First-principles data

r²SCAN+rVV10//rev-vdW-DF2 run on CH3 adsorbed on the Ru(0001) surface with 1.3 preadsorbed Cp ligands per nm², A = 1.59 nm² (remark: the same calculation in rev-vdW-DF2 missed its lab check on clean surfaces) finished: adsorption energy (negative if bound) = -2.36 eV